Calculated properties

Zn3Ru6V2Nb in Immm by AM05 (remark: doubtful: it includes the strain energy of another functional's geometry) -> alloy formation enthalpy from the Fm-3m parent compounds NbRu2Zn and VRu2Zn 4.759 meV per atom